With WC, we obtain for a neutral vacancy on the Ta sublattice in TaNi6Zn in #123 (calculated in a cell of 32 atoms) a density of states within about 0.4 eV of the Fermi level of 1.127 states/eV per atom, a spin polarisation near the Fermi level of -20.54 %, a net spin moment of the cell of 4.025 μB and a largest spin moment on one atom of 0.271 μB.

With HSE06 hybrid DFT, we obtain for an As-on-S substitution in Cs2WSBr5 in #107 (1-in-4 replacement) a density of states within about 0.4 eV of the Fermi level of 0.229 states/eV per atom.

With r2SCAN meta-GGA, we obtain for BaPtZnIn in #160 a density of states within about 0.4 eV of the Fermi level of 0.510 states/eV per atom.

With HSE06 hybrid DFT, we obtain for a vanadium-on-Nb substitution in TiNbRu2 in #123 (1-in-8 replacement) (remark: doubtful: the cells may differ in a second way, such as a distortion that only some of them made, so their differences needn't come from the stated change) a density of states within about 0.4 eV of the Fermi level of 0.564 states/eV per atom.

With r2SCAN meta-GGA, we obtain for a Hf-on-Ca substitution in CaPd4Bi2 in #136 (1-in-4 replacement) a density of states within about 0.4 eV of the Fermi level of 0.497 states/eV per atom.

Calculations on a Ni-on-Ir substitution in HfIrAl2 in #63 (1-in-8 replacement) with r2SCAN+rVV10 yield a density of states within about 0.4 eV of the Fermi level of 0.389 states/eV per atom.

Calculations on Ta4Nb4AsP7 in #8 with HSEsol yield a density of states within about 0.4 eV of the Fermi level of 0.131 states/eV per atom.

With HSE06 hybrid DFT, we obtain for a Pd-on-Pt substitution in Pt2Sn in #139 (1-in-16 replacement) a density of states within about 0.4 eV of the Fermi level of 0.292 states/eV per atom.

Calculations on Ti2VPtN in #65 with DFT (PBEsol) (remark: doubtful: it relaxed to a cell whose proportions differ from the given one's by over 8%) yield a density of states within about 0.4 eV of the Fermi level of 0.816 states/eV per atom.

Calculations on a S-on-C substitution in V2AlC MAX phase in #194 (1-in-8 replacement) with DFT-LDA yield a density of states within about 0.4 eV of the Fermi level of 0.606 states/eV per atom.

With GAM, we obtain for a neutral Hf-on-Nb antisite in Hf2Nb2CN3 in P4/mmm (32-atom cell) a density of states within about 0.4 eV of the Fermi level of 0.397 states/eV per atom.

With HSE06 hybrid DFT, we obtain for an In-on-Pd substitution in TiPdNi4 in #216 (1-in-4 replacement) a density of states within about 0.4 eV of the Fermi level of 0.485 states/eV per atom.